orthorhombic Zr3MoRu2Si3 (space group Amm2, orthorhombic) / optB86b-vdW / volume per atom 16 Å³ per atom
L12 Co3Al / DFT-HSE06 / volume per atom 12 Å³ per atom
Nb2PtCu (space group I4/mmm) / PET-OMat-S (machine-learned potential) / enthalpy of formation -0.3 eV atom⁻¹
Ag4Cu (space group Immm) / DFT-HSE06 / enthalpy of formation 0.0 eV atom⁻¹